SrCu2In5 (space group C2/m), (010) surface, 7.8 Å film
functional: DFT (r2SCAN)
work function: 4.06 eV

cubic CaO$_{3}$Si perovskite (space group Pm$\bar{3}$m), point defect Nb$_\text{Ca}$, 1 in 8
functional: mBEEF
total magnetization of the cell: 2.926 Bohr magnetons
largest local magnetic moment (spin contribution): 2.252 Bohr magnetons

Al$_{2}$BiLaO$_{6}$ (space group Imm2), point defect P$_\text{O}$ (site 2 of 3), 16.7% P
functional: WC
remark: doubtful
total magnetization of the cell: 0.157 Bohr magnetons
largest local magnetic moment (spin contribution): 0.044 Bohr magnetons

GeNb$_{5}$ (space group Cmmm)
functional: r²SCAN+SOC
formation energy: -0.19 eV atom⁻¹

Cl$_{6}$Na$_{2}$PbSr (space group R3), neutral point defect H$_\text{i}$, 40-atom cell
functional: WC
total magnetization of the cell: 1 Bohr magnetons
largest local magnetic moment (spin contribution): 0.220 Bohr magnetons

MgY2Rh3 (space group P-3m1), (10-10) surface, 8.1 Å film
functional: HISS
calculated VBM–CBM gap: 0.00 eV

SiTi$_{5}$ (space group Cmmm), (100) slab, 9.8 Å film
functional: BEEF-vdW
remark: doubtful: it includes the strain energy of another functional's geometry
surface energy: 1.79 J/m²

Ge$_{3}$Si$_{2}$Sn$_{3}$ (space group Pmm2), point defect As$_\text{Si}$ (next to 2 Ge and 2 Sn), 1 in 8
functional: DFT (r2SCAN)
calculated highest occupied to lowest unoccupied eigenvalue gap: 0.000 eV

In2Al2N3P (space group Pm), neutral In-on-P antisite (next to 2 Al and 2 In), 32-atom cell, from the pure elements
functional: r²SCAN+D3(BJ)-ATM
ΔE$_{f}$: 2.68 eV

Al$_{2}$AsGa$_{2}$P$_{3}$ (space group Cmm2)
functional: hybrid DFT (HSE06)
modulus of rigidity (Hill average): 52.15 GPa
Young's modulus E in the Hill approximation: 129.7 GPa
ν$_{VRH}$: 0.243
empirically estimated Vickers hardness: 7.875 GPa
polycrystalline longitudinal sound velocity: 6.559 km s⁻¹
transverse sound velocity v$_{t}$ of the polycrystalline aggregate: 3.820 km s⁻¹

AlB$_{16}$Ga$_{7}$ (space group P6/mmm)
functional: DFT (r2SCAN)
formation energy: 0.36 eV atom⁻¹

Nb3Co (space group Pm-3n), neutral Co-on-Nb antisite, 32-atom cell
functional: optB88-vdW
average DOS within approximately ±0.4 eV of the Fermi level: 1.129 states/eV per atom

ClLaSe (space group Pnma), neutral point defect Va$_\text{La}$, 24-atom cell, from the pure elements
functional: MACE-MPA-0+D3(BJ) (machine-learned potential)
ΔE$_{f}$: 7.92 eV

Al$_{3}$AsInSb$_{3}$ (space group Cm), (010) slab, 10.8 Å film
functional: HSEsol
calculated VBM–CBM gap: 1.11 eV

Mo$_{3}$Se$_{8}$Ta (space group Pm)
functional: optB88-vdW
remark: doubtful: the average over energy may be far from the value at the Fermi level itself, and can even change the other way
average DOS within approximately ±0.4 eV of the Fermi level: 0.357 states/eV per atom

face-centered cubic Ag, (311) slab, 8.6 Å film
functional: hybrid DFT (HSE06)
work function: 4.07 eV
measured: Ag (Fm-3m): work function = 4.64 eV

BiIn$_{4}$Te$_{3}$ (space group I4/mmm), point defect P$_\text{Te}$ (site 1 of 2), 1 in 12
functional: hybrid DFT (HSE06)
substitutional energy: 0.92 eV

K2VBr6 (space group Fm-3m), (111) surface, 17.6 Å film
functional: DFT (LDA)
work function: 5.67 eV

AgGa$_{2}$Sc$_{2}$ (space group C2/m), (010) slab, 6.3 Å film
functional: DFT (r2SCAN)
surface energy: 1.53 J/m²

Ga3BNAs3 (space group P1), neutral Ga-on-As antisite (next to 4 Ga), 32-atom cell
functional: DFT (LDA)
average DOS within approximately ±0.4 eV of the Fermi level: 0.147 states/eV per atom

Hf$_{4}$Sb$_{2}$VZr$_{2}$ (space group Amm2)
functional: WC
remark: doubtful: it includes the strain energy of another functional's geometry
formation energy: -0.35 eV atom⁻¹

AlAsGa$_{4}$P$_{4}$ (space group I$\bar{4}$m2), neutral point defect Al$_\text{P}$ (next to 2 Al and 2 Ga), 50-atom cell
functional: DFT (r2SCAN)
mean radial displacement of the defect's first coordination shell (positive outward): 0.144 Å
largest atomic shift in the host crystal: 0.191 Å

Bi$_{2}$Ni$_{3}$Te$_{2}$, film with its surfaces parallel to the (001) planes, about 12 Å thick (on the ordered crystal's own axes), with Sb for the outermost Bi
functional: v2-sregTM
work function: 4.65 eV

Cd$_{2}$Pb$_{3}$S$_{5}$ (space group C2/m)
functional: DFT-PBEsol
formation energy: -0.52 eV atom⁻¹